First-principles data

With transition-state theory on r2SCAN+rVV10, we obtain for the reaction O-H* + TiBr4 → O-TiBr3* + HBr at a full inhibitor layer of (dimethylamino)trimethylsilane (bound by SiMe3(NMe2) + H* → SiC3H9* + C2H7N; 0.7 per nm²) on methyl-terminated amorphous SiO2 with residual OH (2.8 Si-CH3 and 1.4 OH per nm²), a model of SiOCH (at a gas pressure of 10 Pa, in a 1.45 nm² simulation cell) (remark: not checked against measurements; one patch of a glass that a learned potential made; the slab may have a lower form; with estimated vibrations) a lg(r_net / s⁻¹) per site, competing pathways excluded, T = 250 °C of -4.7, a lg(r_net / s⁻¹) per site, competing pathways excluded, T = 400 °C of -3.7 and a lg(r_net / s⁻¹) per site, competing pathways excluded, T = 550 °C of -3.0.

With detailed balance with unit sticking on rev-vdW-DF2, we obtain for SiH(CH3)3 adsorbed on the Ru (0001) facet (remark: this method missed its lab check on binding energies) a base-10 logarithm of the desorption rate constant in s⁻¹ at 200 °C of 11.2, a base-10 logarithm of the desorption rate constant in s⁻¹ at 300 °C of 11.8 and a base-10 logarithm of the desorption rate constant in s⁻¹ at 400 °C of 12.3.

With r2SCAN+rVV10 on r2SCAN geometries, we obtain for the recoil ejection of Si from the surface of Si(111), with one CH3 on each top Si atom (kick along the outward normal to the Si atom, which has 4 Si-Si bonds to the surface and lies 3.09 Å below the highest atom, 1.15 nm² cell at 0 K) (remark: the same calculation in r2SCAN missed its lab check on differences between elements' cohesive energies) an unrelaxed binding energy of Si (cost of removal as a neutral atom, all atoms fixed) of 9.38 eV.

Calculations on an O atom (bonded to 2 Ga and 1 Zn; to 2 Ga and 2 Zn without the defect; 2.37 Å from the defect) at an O vacancy (charge +2; the missing O was bonded to 2 Ga and 1 Zn; nearest metals Ga at 2.1 Å, Ga at 2.7 Å, Zn at 2.7 Å, Ga at 3.4 Å and Zn at 3.9 Å) in a-InGaZnO4 obtained at a quenching rate of 270 K ps⁻¹ with r²SCAN (remark: such values missed their lab check; a learned potential made the glass; the sign means little, as η is near 1) yield a ¹⁷O QCC (C_Q) of -5.00 MHz and a quadrupole asymmetry parameter η of 1.

With r2SCAN+rVV10, we obtain for Mn2(CO)10(ads) on clean Cu(111) (adsorbed without dissociation, 0.67/nm²) (remark: this method missed its lab check; at best metastable, as a reacted form is lower in r2SCAN+rVV10) an adsorption energy (negative if bound) of -0.59 eV.

With r2SCAN+rVV10//rev-vdW-DF2, we obtain for the sublimation Cu4(C3H5O2)4(s) → Cu4(C3H5O2)4(g) (C3H5O2 has SMILES CCC(=O)[O-]) (molecular crystal in P-1 with Z = 2 in the primitive cell, ordered approximant of a disordered structure) (remark: the same calculation in rev-vdW-DF2 missed its lab check on differences between like compounds; the crystal's bond lengths may be wrong, to judge by measurements) a static sublimation energy without vibrational contributions of 212.6 kJ mol⁻¹ and an enthalpy of sublimation at 298 K, estimated as the static sublimation energy minus 2RT of 207.6 kJ mol⁻¹.

Calculations on an isolated pair of neutral Kr and Cs atoms (lowest electronic state found, spin-unrestricted) with scalar-relativistic ωB97M-V (remark: unlike r2SCAN's) yield a number of excess majority-spin electrons at a distance of 1.1 Å of 1.

With HSE06 ΔSCF on r2SCAN geometries, we obtain for a vacancy of B in cubic BAs in F-43m (charge -3, atom: B with 4 As at 2.05 to 2.08 Å, 3.4 Å from the defect) (remark: such values missed their lab check, which had only other elements) a ΔEB(B 1s) relative to the perfect crystal of -1.34 eV.

With harmonic transition-state theory on optB88-vdW//rev-vdW-DF2, we obtain for the reaction MoO2Br2* + BH2* → MoO2Br* + BH2Br* on Mo(111) (remark: the same calculation in rev-vdW-DF2 missed its lab check on barriers; only an estimate, as no saddle converged; a reactant or product has no intact minimum) a log10 of the forward rate constant in s⁻¹ at 200 °C, per site at unit coverages of -3.8, a log10 of the forward rate constant in s⁻¹ at 300 °C, per site at unit coverages of -0.9 and a log10 of the forward rate constant in s⁻¹ at 400 °C, per site at unit coverages of 1.1.

Calculations on a single gas-phase pair of neutral Zn and Tc atoms (Tc → Zn (at rest), vs. E_lab, classical scattering on the repulsive part of V(r), lowest state found) with scalar-relativistic r2SCAN (remark: not checked against measurements) yield a nuclear stopping cross section at 250 eV of 494 eV Å², a nuclear stopping cross section at 749 eV of 921 eV Å², a nuclear stopping cross section at 2498 eV of 1690 eV Å² and a nuclear stopping cross section at 7493 eV of 2770 eV Å².

With LAK on r2SCAN geometries, we obtain for an O atom (bonded to 3 In; 2.98 Å from the defect) at an O vacancy holding one H (charge +1; as H on metal; the missing O was bonded to 1 In and 2 Zn; nearest metals In at 1.8 Å, Zn at 2.1 Å, Zn at 2.7 Å, In at 3.6 Å and In at 3.6 Å) in indium zinc oxide (amorphous, 5 In per 1 Zn) (remark: such values missed their lab check; a learned potential made the glass) a ¹⁷O QCC (C_Q) of 5.10 MHz.

Calculations on gaseous Bi(OH)⁺ (doublet, cation of: hydroxobismuth) with ωB97X-D3(BJ) yield a ZPE of 0.325 eV.

With r2SCAN + T-matrix and Boltzmann transport, we obtain for substitutional S (SC) in diamond (C) (q = +1, S = 1/2, n_def = 1 × 10²⁰ cm⁻³, no scattering by free electrons or holes) (remark: this method missed its lab check on dopants that give free carriers; leaves out scattering by the defect's spin or reorientation) a κph at 300 K for a 20 nm phonon-boundary scattering length of 59.0 W/(m·K), a κph at 300 K for a 100 nm phonon-boundary scattering length of 147 W/(m·K) and a κph at 300 K for a 1000 nm phonon-boundary scattering length of 285 W/(m·K).

Calculations on the gas-phase dissociative ionization e⁻ + AsMe2(NCO) → AsMe2 + NCO⁺ + 2 e⁻ with B2GP-PLYP-D3(BJ)//ωB97X-D3(BJ) (remark: not checked against measurements) yield a reaction threshold energy from thermochemistry at 0 K of 15.32 eV.

With GGA-PBEsol, we obtain for the coincidence interface of Al(111) with N-terminated TiN(111) (domain-matched at 13:12 surface unit cells, 16.1° twist, TiN carrying strains of -1.7% and -1.7%) (remark: not checked against measurements; an idealized interface; the clean interface may be only metastable) a work of separation for cohesive failure in the Al, leaving its interfacial layer bonded to the other side of 2.18 J m-2.

Calculations on Cr-doped tetragonal (P42/nmc) HfO2 with Cr on 12.5% of cation sites and compensating vacancies on 3.12% of O sites (unstressed, disorder represented by a single Hf28Cr4O62 quasirandom cell) with r²SCAN (remark: not checked against measurements; the tetragonal cell is distorted, and is tetragonal only on average) yield a mean electronic dielectric constant of 4.82.

With DD-RSH-CAM, we obtain for Si-site Zn (ZnSi) in 4H-SiC (2b site, CN = 4 (C), d_avg = 1.89 Å) a d_min(Zn–C), q = +1 of 2.07 Å, an off-center distance of the Zn dopant, charge state +1 of 0.02 Å, a d_min(Zn–C), q = 0 of 1.98 Å, an off-center distance of the Zn dopant, charge state 0 of 0.07 Å, a d_min(Zn–C), q = -1 of 2.01 Å and an off-center distance of the Zn dopant, charge state -1 of 0.08 Å.

Calculations on W80C20 in amorphous form (melt-quench model) with GGA-PBEsol (remark: a learned potential made the glass) yield a ρ of 17.9 g/cc.

With RPBE-D3//r2SCAN+rVV10, we obtain for EtSH adsorbed on fluorinated anatase TiO2(101), with 5.2 terminal F and 5.2 bridging F per nm² (adsorbed without dissociation, 0.86/nm²) (remark: not checked against measurements; the gap nearly closes, so it's sensitive to the cell and method) an adsorption energy (negative if bound) of -0.38 eV.

Calculations on the reaction butanal → C4H7O* + H* (by C-H scission) on OH-terminated a-WO3 (4.1 OH/nm²) as a model for tungsten native oxide (1.46 nm² surface unit cell) with rev-vdW-DF2//r2SCAN+rVV10 (remark: r2SCAN+rVV10 missed its lab check on barriers; a higher saddle may lie on the way; an unconfirmed saddle; its electronic state is in doubt; one patch of a glass that a learned potential made) yield a transition-state energy relative to the adsorbed state of 2.29 eV and a transition-state energy relative to the separated reactants of 1.30 eV.

With a collision-limit estimate on PBE0-D3(BJ), we obtain for the gas-phase reaction SiMe(NMe2)3 → Si(NMe2)3 + Me (remark: not checked against measurements) an upper limit of log10 k∞ (k∞ in s⁻¹) at 200 °C of -21.7, an upper limit of log10 k∞ (k∞ in s⁻¹) at 300 °C of -14.6 and an upper limit of log10 k∞ (k∞ in s⁻¹) at 400 °C of -9.6.

With r2SCAN on rescaled PBEsol geometries, we obtain for a free-standing 4.07 nm thick (111) film of Pt in Fm-3m (18 atomic layers, 300 K, current along [1-21]) (remark: not checked against measurements) a ballistic conductance per unit width G/W of 91.2 G₀/nm, a conductance per unit cross-section in the ballistic limit of 1.72 ×10¹⁵ S/m², a bulk-normalized ballistic conductance per area of 0.837 and a CRTA conductivity divided by the bulk value at identical τ of 0.732.

Calculations on Cl diffusing interstitially in AlNi in #221 (rate-limiting transition state for 3D diffusion, Cl with 2 Ni and 3 Al neighbors) with r²SCAN yield a shortest Cl-Ni interatomic distance of 2.05 Å, a shortest Cl-Al interatomic distance of 2.10 Å, a distance from Cl to the nearest ideal Al lattice site of 1.47 Å and a chlorine hopping distance of 1.08 Å.

With HSE06 ΔSCF on r2SCAN+rVV10 geometries, we obtain for a C atom (bonded to 3 H and O) of intact adsorbed MeOH on hydroxylated wurtzite ZnO(0001) surface with 5.6 OH per nm² in bridge sites (θ = 0.92 nm⁻²) (remark: not checked against measurements; the slab has an unscreened polarization field; a bond of the surface opens) a C 1s binding energy shift relative to C bonded to 3 H and O in gas-phase methanol of -2.18 eV.